Simulation summary

Gd3Co2Ge4 (C2/m); r2SCAN; mean Bader basin volume (Gd) 17.9 Å³; mean Bader basin volume (Co) 14.8 Å³; mean Bader basin volume (Ge) 22.5 Å³